Simulation summary

According to BEEF-vdW, BaSrWMoO8 in I-4, No. 82 has a volume of 17 Å³ per atom.